| compound | case | method | remark | strain energy relative to the unstrained cell [meV per formula unit] | ½(σ11 + σ22) in the film plane (positive when tensile) [GPa] |
|---|---|---|---|---|---|
| NaTaO3 in its perovskite form | film orientation: (111), biaxial strain: -2%, SG: P21/c | r2SCAN+rVV10 | not checked against measurements | 34.5 | -5.3 |
| RP-type layered perovskite Ba4Ti3O10 | (001)-oriented film under -2% biaxial strain, space group Fmm2 (No. 42) | PBEsol | not checked against measurements | 123.6 | -4.8 |